Computed values

* amorphous oxide with a metal composition of In:Ga:Zn = 2:1:3, 15 O atoms (those within 4 Å of the defect) at an O vacancy holding one H (charge -1; as H on metal; the missing O was bonded to 2 In and 2 Zn; nearest metals Zn at 1.7 Å, In at 1.8 Å, Zn at 2.0 Å, In at 2.4 Å and In at 3.5 Å): r²SCAN (remark: not checked against measurements; a learned potential made the glass; it may ionize in a larger cell; metals trap two of the electrons, and in HSE06 such forms are almost never as stable as charge +1; without the cell's charged background, about 0.2 eV higher per unit of positive charge) mean initial-state O 1s binding-energy shift (relative to the same atoms without the defect) -0.10 eV